Computed values

Q: What does RPBE give for a (11-20)-oriented AlIn2NP2 surface [P3m1, #156] (5.8 Å slab)?
A: The CBM depth below vacuum is 4.28 eV.

Task: estimate the LDA result for the titanium platinum silicide TiPtSi2 [Pmc2_1, #26] (remark: doubtful: it includes the strain energy of another functional's geometry).
Answer: ΔHf -0.56 eV/atom